Na2CeMgSe4 (space group P2/m) by r2SCAN+rVV10 shifted to the HSE06 gap => calculated absorption threshold measured from the band-gap energy 0.15 eV, photon energy at which the direct absorption coefficient reaches 10 μm⁻¹ 2.41 eV, direct optical absorption coefficient α at λ = 589 nm 4.9 per μm, photovoltaic efficiency limit of a 0.5 μm film from direct optical transitions 21.3 %
KAlSe2 (space group C2/c) by HSE => calculated bandgap energy 3.77 eV